Simulation summary

Task: estimate the RPBE result for rock salt scandium nitride [Fm-3m, No. 225].
Answer: Hill shear modulus 151.5 GPa, Hill-averaged Young's modulus 359.5 GPa, c11 369.1 GPa, c12 101.7 GPa, c44 164.7 GPa and polycrystalline Poisson's ratio ν (Hill average) 0.186

Q: What does MACE-MPA-0 (machine-learned potential) give for RhCo5Al6 [P4/mmm]?
A: The Hill shear modulus is 112.4 GPa, the Hill-averaged Young's modulus is 282.0 GPa, the c11 is 313.4 GPa, the c12 is 128.4 GPa, the c13 is 134.6 GPa and the c33 is 299.6 GPa.

Q: What does r2SCAN meta-GGA give for KLaHf2O6 [P4/mmm, No. 123]?
A: The Hill shear modulus is 101.6 GPa, the Hill-averaged Young's modulus is 257.2 GPa, the c11 is 349.9 GPa, the c12 is 76.30 GPa and the c13 is 105.2 GPa.

Q: What does PET-OMat-S (machine-learned potential) give for BiTiO3 [Pm-3m]?
A: The Hill shear modulus is 57.75 GPa, the Hill-averaged Young's modulus is 156.4 GPa, the c11 is 286.0 GPa, the c12 is 126.0 GPa, the c44 is 46.32 GPa and the polycrystalline Poisson's ratio ν (Hill average) is 0.355.

Q: What does SevenNet-l3i5 (machine-learned potential) give for lithium perrhenate [Fd-3m, No. 227]?
A: The Hill shear modulus is 9.05 GPa, the Hill-averaged Young's modulus is 25.11 GPa, the polycrystalline Poisson's ratio ν (Hill average) is 0.388, the polycrystalline P-wave velocity is 3.166 km/s, the polycrystalline shear wave velocity is 1.355 km/s and the Debye temperature (elastic) is 187.2 K.

Task: estimate the PET-MAD-S 1.6+D3(BJ) (machine-learned potential) result for ordered Ga0.75In0.25Sb [P3m1, No. 156].
Answer: Hill shear modulus 27.10 GPa, Hill-averaged Young's modulus 68.50 GPa, c11 87.19 GPa, c12 31.89 GPa, c13 23.27 GPa and c33 104.4 GPa

Experimentally, NaO3Cl (cubic, P213) has a shear modulus of 13.8 GPa (298 K, Hill average of single-crystal constants, ultrasonic pulse), a Poisson's ratio of 0.277 (298 K, Hill average of single-crystal constants, resonance), a longitudinal speed of sound of 4.209 km/s (298 K, Hill average of single-crystal constants, resonance) and a transverse speed of sound of 2.337 km/s (298 K, Hill average of single-crystal constants, resonance).
Task: estimate the DFT (PBEsol) result for NaO3Cl [P21/m].
Answer: Hill shear modulus 6.82 GPa, Hill-averaged Young's modulus 18.72 GPa, polycrystalline Poisson's ratio ν (Hill average) 0.373, polycrystalline P-wave velocity 3.647 km/s and polycrystalline shear wave velocity 1.639 km/s

Q: What does MACE-MPA-0 (machine-learned potential) give for HfZrGe2O8 [P2, No. 3]?
A: The Hill shear modulus is 47.00 GPa, the Hill-averaged Young's modulus is 128.6 GPa, the polycrystalline Poisson's ratio ν (Hill average) is 0.368, the polycrystalline P-wave velocity is 6.143 km/s, the polycrystalline shear wave velocity is 2.809 km/s and the Debye temperature (elastic) is 404.9 K.